Calculated properties

CGe2Si3 (Imm2) by DFT (r2SCAN) -> density of states within about 0.4 eV of the Fermi level 0.066 states/eV per atom
Ti-Mo-Ru compound Ti3Mo3Ru7 (R3m), substitutional Hf impurity at the Mo site (HfMo) (next to 4 Mo and 12 Ru), 1 in 12 by DFT-PBEsol -> density of states within about 0.4 eV of the Fermi level 1.177 states/eV per atom
Ca-Pd-Au compound CaPd3Au2 (P6/mmm) by hybrid DFT (HSE06) -> density of states within about 0.4 eV of the Fermi level 0.344 states/eV per atom
Ge2MoSi2V (Aem2) by DFT (r2SCAN) -> density of states within about 0.4 eV of the Fermi level 0.323 states/eV per atom, shear modulus (Hill average) 147.3 GPa, Young's modulus (Hill average) 346.8 GPa, energy of mixing from VMoGe4 and VMoSi4 in the Cmme structure 31.39 meV/atom, Poisson's ratio (Hill average) 0.177, longitudinal speed of sound in a polycrystal 7.349 km/s
barium antimonide Ba4Sb3 (I-43d) by rMS-RPBEl -> density of states within about 0.4 eV of the Fermi level 0.950 states/eV per atom
Ca-Y-Pd compound CaYPd6 (P4/mmm), substitutional Zr impurity at the Ca site (ZrCa), 1 in 4 by r2SCAN+SOC -> density of states within about 0.4 eV of the Fermi level 0.634 states/eV per atom
TiNi9Zn2 (P4/mmm) by r2SCAN+rVV10 -> density of states within about 0.4 eV of the Fermi level 0.715 states/eV per atom, spin polarisation near the Fermi level -54.40 %, largest spin moment on one atom 0.516 μB
Cr3Si-type Nb3Pt, substitutional Pb impurity at the Nb site (PbNb), 1 in 24 by DFT (LDA) -> density of states within about 0.4 eV of the Fermi level 0.996 states/eV per atom
zirconium vanadium carbide ZrV3C4 (R-3m) by DFT (LDA) -> density of states within about 0.4 eV of the Fermi level 0.488 states/eV per atom
Zr3TiN4 (C2/m), O substituting for N (next to 2 Ti and 4 Zr), 6.25% O by HSE12s -> density of states within about 0.4 eV of the Fermi level 0.304 states/eV per atom
infinite-layer CaCuO2, substitutional Ga impurity at the Cu site (GaCu), 1 in 8 by r2SCAN+SOC -> density of states within about 0.4 eV of the Fermi level 0.150 states/eV per atom
lanthanum platinum nickel silicide La2Pt3NiSi4 (C222), substitutional As impurity at the Si site (AsSi) (site 2 of 3), 1 in 12 by DFT (r2SCAN) -> density of states within about 0.4 eV of the Fermi level 0.504 states/eV per atom